Zr4Ag4AlGa3 (No. 44)
functional: HSE06
density of electronic states g(E) within roughly 0.4 eV on either side of the Fermi level: 0.489 states/eV per atom

RhPt2Sn (No. 123), +2.4% uniaxial strain along [110]
functional: r2SCAN+SOC
density of electronic states g(E) within roughly 0.2 eV on either side of the Fermi level: 0.592 states/eV per atom
Fermi velocity averaged over the Fermi surface: 2.999 10⁵ m/s
strain energy E_s: 6.633 meV/atom
uniaxial stress (tension positive): 5.143 GPa